First-principles data

ordered Hf0.5Zr0.5O2 (Pc), Sc_Hf–V_O center, O site, 2 Hf + 2 Zr neighbours at a mean 2.19 Å, net moment 1 μB at charge 0 and 0 μB at charge -1, metastable form at charge 0 by HISS (remark: the host also self-traps holes; such values missed their lab check) → PL FWHM (0 K, hole capture, initial charge -1) 0.51 eV
sapphire (alumina), Ta_i center, net spin moment: 0 μB for charge +3, 1 μB for charge +2, metastable defect configuration for charge +2 by DD-r2SCAN (remark: one charge is never the lowest (negative U); it has rearranged away from the named sites; such values missed their lab check) → PL band width W(0 K) for electron capture by the +3 state 0.69 eV, PL FWHM (0 K, hole capture, initial charge +2) 0.71 eV
monoclinic gallium oxide, P_O center, oxygen site having 3 gallium neighbours, mean distance 1.91 Å, excess of spin-up over spin-down worth 0 μB at charge +1 and 1 μB at charge 0, charge +1 relaxed to a metastable form by HSE06 (remark: a lower electronic state was found; one charge is never the lowest (negative U); one vibration describes it poorly; the host also self-traps holes; such values missed their lab check) → PL FWHM (0 K, hole capture, initial charge 0) 0.39 eV
argutite (germanium dioxide), N_O center, total magnetic moment 1 μB for q = 0 and 0 μB for q = -1 by HSE06 (remark: such values missed their lab check) → PL FWHM (0 K, hole capture, initial charge -1) 0.63 eV
monoclinic hafnium oxide (P21/c), W_Hf–H_i center, net spin moment: 2 μB for charge -1, 1 μB for charge -2, metastable defect configuration for charge -2 by HISS (remark: the host also self-traps holes; such values missed their lab check) → PL FWHM (0 K, hole capture, initial charge -2) 0.53 eV
diamond cubic Si (Fd-3m), Ir on Si's site, net spin 1 μB at charge 0 and 0 μB at charge -1 by HISS (remark: such values missed their lab check) → PL FWHM (0 K, hole capture, initial charge -1) 0.12 eV
aluminum nitride, Y_Al center, total magnetic moment 1 μB for q = +1 and 0 μB for q = 0 by HISS (remark: such values missed their lab check) → PL band width W(0 K) for electron capture by the +1 state 0.55 eV
gallium nitride, Ta_i center, net spin moment: 1 μB for charge +4, 0 μB for charge +3, metastable defect configuration for charge +4 by HISS (remark: the same atoms are lower as another defect; an unsure charge correction; such values missed their lab check) → PL band width W(0 K) for electron capture by the +4 state 0.43 eV
antiferrodistortive strontium titanate, Tc_Ti center, total magnetic moment 0 μB for q = +3 and 1 μB for q = +2 by HISS (remark: depends on the cell's size; may include a distortion of the host itself; such values missed their lab check) → PL band width W(0 K) for electron capture by the +3 state 0.54 eV
diamond (carbon), Se_C center, net spin moment: 0 μB for charge 0, 1 μB for charge -1, metastable defect configuration for charge 0 by DD-r2SCAN (remark: such values missed their lab check) → PL FWHM (0 K, hole capture, initial charge -1) 0.33 eV
monoclinic zirconia, Ni_Zr center, total magnetic moment 1 μB for q = +1 and 2 μB for q = 0 by HSE06 (remark: the same atoms are lower as another defect; such values missed their lab check) → PL band width W(0 K) for electron capture by the +1 state 0.62 eV
C-type scandium oxide, N_O center, total magnetic moment 1 μB for q = +2 and 0 μB for q = +1 by r2SCAN (remark: such values missed their lab check) → PL band width W(0 K) for electron capture by the +2 state 0.64 eV
4H-silicon carbide (P63mc), C_Si–Mg_Si center, both on k sites of Si, spin moment 1 μB in charge state -1 and 0 μB in charge state -2 by r2SCAN (remark: such values missed their lab check) → PL band width W(0 K) for electron capture by the -1 state 0.43 eV, PL FWHM (0 K, hole capture, initial charge -2) 0.34 eV
β-Si3N4 (P63/m), Mg on Si's site next to Si on N's site, on the N site with 3 Si neighbours at a mean 1.74 Å, net spin 1 μB at charge +2 and 0 μB at charge +1, in a metastable form at charge +1 by HSE06 (remark: it has rearranged away from the named sites; a lower electronic state was found; such values missed their lab check) → PL band width W(0 K) for electron capture by the +2 state 0.46 eV, PL FWHM (0 K, hole capture, initial charge +1) 0.53 eV
A-type lanthanum oxide, Sb_La center, total magnetic moment 0 μB for q = 0 and 1 μB for q = -1 by DD-r2SCAN (remark: one charge is never the lowest (negative U); the host also self-traps holes; such values missed their lab check) → PL FWHM (0 K, hole capture, initial charge -1) 0.48 eV
zinc-blende SiGe (F-43m), Ir on Si's site, an ordered alloy, net spin 1 μB at charge 0 and 0 μB at charge -1 by HISS (remark: the same atoms are lower as another defect; the spin is unsure; such values missed their lab check) → PL band width W(0 K) for electron capture by the 0 state 0.11 eV, PL FWHM (0 K, hole capture, initial charge -1) 0.13 eV